{"compound": "Fr2RbF3", "space_group": "Immm", "method": "r2SCAN meta-GGA", "average QTAIM atomic volume of Fr [Å^3]": 39.6, "average QTAIM atomic volume of Rb [Å^3]": 27.5, "average QTAIM atomic volume of F [Å^3]": 18.4}